DFT results

amorphous InGaZnO4 (cooled at 3 K/ps), H atom (neighbours Zn at 1.70 Å (which has 4 O), Zn at 1.83 Å (5 O); nearest O at 2.48 and 2.57 Å) at interstitial H (charge 0; as H on metal; nearest metals Zn at 1.7 Å, Zn at 1.8 Å, Ga at 2.9 Å, Zn at 3.4 Å and Zn at 3.5 Å) / HSE06 on r2SCAN geometries (remark: a learned potential made the glass; this form is never the stable one in HSE06) / site-projected s spin magnetisation (PAW sphere) 0.205 electrons